DFT results

surface reaction CCO_ads → CO_ads + C_ads over Ru(0001)
functional: rev-vdW-DF2
d_TS(C–C) of the breaking bond: 1.76 Å
magnitude of the TS imaginary frequency with the slab atoms held fixed: 399 cm⁻¹
Bader charge on the adsorbate in the transition state (net): -0.71 e
zero-point energy correction to the forward activation energy: -0.06 eV